Calculated properties

DFT (r2SCAN) gives orthorhombic SiGe (Ama2, orthorhombic) (-0.8% uniaxial strain parallel to [100]) a cell length a of 3.893 Å, a b of 11.12 Å, a c-axis length of 7.847 Å, a calculated density of 3.939 g cm⁻³, an average distance from each atom to its closest neighbor of 2.376 Å and a minimum first-shell distance around Si of 2.365 Å.

DFT-PBE gives hexagonal SrScCu10 (P6/mmm, hexagonal) (under 4 GPa pressure) a cell length a of 5.003 Å, a c-axis length of 8.104 Å, a calculated density of 7.260 g cm⁻³, an average distance from each atom to its closest neighbor of 2.540 Å, a minimum first-shell distance around Cu of 2.458 Å and a maximum first-shell Cu–neighbour separation r_max of 2.518 Å.

DFT-PBE gives rhombohedral CuGaPCl (R3m, rhombohedral) (+4.5% uniaxial strain parallel to [0001]) a cell length a of 3.847 Å, a c-axis length of 20.25 Å, a calculated density of 3.833 g cm⁻³, an average distance from each atom to its closest neighbor of 2.324 Å, a minimum first-shell distance around P of 2.217 Å and a maximum first-shell P–neighbour separation r_max of 2.330 Å.

PBE+U gives orthorhombic CuFePO4 (Pnma, orthorhombic) a cell length a of 12.83 Å, a b of 6.223 Å and a c-axis length of 4.842 Å.

DFT-PBE predicts that trigonal In4Ga4P3As5 (P3m1, trigonal) has a cell length a of 4.145 Å, a c-axis length of 27.44 Å, a calculated density of 4.904 g cm⁻³ and an average distance from each atom to its closest neighbor of 2.505 Å.

DFT-PBE gives orthorhombic Mn3Co4Ge4 (Immm, orthorhombic) a cell length a of 3.643 Å, a b of 6.715 Å and a c-axis length of 12.14 Å.

DFT-PBEsol predicts that orthorhombic NiWMo2 (Cmm2, orthorhombic) (-1.6% uniaxial strain parallel to [100]) has a cell length a of 3.167 Å, a b of 4.250 Å, a c-axis length of 8.434 Å, a calculated density of 12.71 g cm⁻³, an average distance from each atom to its closest neighbor of 2.559 Å and a minimum first-shell distance around Ni of 2.527 Å.

DFT-PBEsol gives tetragonal BaPbNb2O6 (P4mm, tetragonal) (biaxial ε∥ = +1%, (001) plane) a cell length a of 5.811 Å, a c-axis length of 4.034 Å, a calculated density of 7.636 g cm⁻³, an average distance from each atom to its closest neighbor of 2.177 Å, a minimum first-shell distance around Nb of 2.007 Å and a maximum first-shell Nb–neighbour separation r_max of 2.055 Å.